Simulation summary

At the HSE06 on r2SCAN geometries level, an O atom (bonded to 1 In, 2 Ga and 1 Zn; 3.15 Å from the defect) at an O vacancy holding one H (charge +1; as H on metal; the missing O was bonded to 2 In and 1 Ga; nearest metals Ga at 1.9 Å, In at 2.1 Å, In at 2.7 Å, In at 3.5 Å and In at 3.6 Å) in InGaZnO₄ (amorphous) (remark: such values missed their lab check; a learned potential made the glass) shows an electric quadrupole coupling constant C_Q of the O-17 nucleus of 4.30 MHz.